DFT results

rock-salt hafnium mononitride [Fm-3m], Li dopant on a Hf site, 6.25% Li doping
functional: r2SCAN
electronic DOS in a window of about ±0.4 eV centered on the Fermi energy: 0.276 states/eV per atom

La4Ge2As [I-42d]
functional: PBEsol
electronic DOS in a window of about ±0.4 eV centered on the Fermi energy: 0.704 states/eV per atom

copper(II) oxide [P4₂/mmc], P dopant on an O site, 25% P doping
functional: LDA
electronic DOS in a window of about ±0.4 eV centered on the Fermi energy: 0.326 states/eV per atom

Ba-Ca-Pd compound Ba₃CaPd [R-3m], La dopant on a Ca site, 1/7 substitution
functional: r2SCAN
remark: doubtful: two programs disagree under PBEsol
electronic DOS in a window of about ±0.4 eV centered on the Fermi energy: 0.970 states/eV per atom

TiV₃In₂C₂ (titanium vanadium indium carbide) [P3m1], neutral In on the Ti site, 32-atom supercell
functional: r2SCAN
electronic DOS in a window of about ±0.4 eV centered on the Fermi energy: 0.606 states/eV per atom

Cu3AsS4 [P-43m]
functional: LDA
remark: doubtful: the average over energy may be far from the value at the Fermi level itself, and can even change the other way
electronic DOS in a window of about ±0.4 eV centered on the Fermi energy: 0.366 states/eV per atom

NbPdSi (niobium palladium silicide) [Pnma], Pb dopant on a Nb site, 25% Pb doping
functional: r²SCAN-L
electronic DOS in a window of about ±0.4 eV centered on the Fermi energy: 0.545 states/eV per atom

Ti-Cu-Al compound TiCuAl₅ [R3m], Zn dopant on an Al site (site 4 of 5), 1/20 substitution
functional: r²SCAN+D3(BJ)-ATM
electronic DOS in a window of about ±0.4 eV centered on the Fermi energy: 0.544 states/eV per atom

BaAu3Si [I4mm], Li substituting for Au (9-fold site), 1 in 15
functional: HISS
electronic DOS in a window of about ±0.4 eV centered on the Fermi energy: 0.299 states/eV per atom

rock-salt TiN [Fm-3m]
functional: PBEsol
electronic DOS in a window of about ±0.4 eV centered on the Fermi energy: 0.402 states/eV per atom

Zr₅P₂S₄ [R-3m], Se dopant on a P site, 1/6 substitution
functional: r2SCAN
electronic DOS in a window of about ±0.4 eV centered on the Fermi energy: 0.347 states/eV per atom

Fe-Co-Pt-Ni compound FeCo₂Pt₅Ni₂ [P4/mmm]
functional: rev-vdW-DF2
electronic DOS in a window of about ±0.4 eV centered on the Fermi energy: 1.258 states/eV per atom
spin polarisation of the electronic states near the Fermi level: -43.63 %
highest spin magnetic moment among all atomic sites: 2.877 μ_B

Rh-Pt-Zn compound RhPt₂Zn [Cmmm], neutral Pt vacancy, 32-atom supercell
functional: BEEF-vdW
electronic DOS in a window of about ±0.4 eV centered on the Fermi energy: 0.816 states/eV per atom

Zr-Cu-Al compound ZrCuAl₂ [C2/m]
functional: AM05
electronic DOS in a window of about ±0.4 eV centered on the Fermi energy: 0.329 states/eV per atom

Ta-Pd compound Ta₃Pd [Pm-3n]
functional: HSE12
electronic DOS in a window of about ±0.4 eV centered on the Fermi energy: 0.713 states/eV per atom

Ti2Mo6CN3 [C2], O substituting for N (next to 6 Mo), 1 in 9
functional: PBEsol
electronic DOS in a window of about ±0.4 eV centered on the Fermi energy: 0.492 states/eV per atom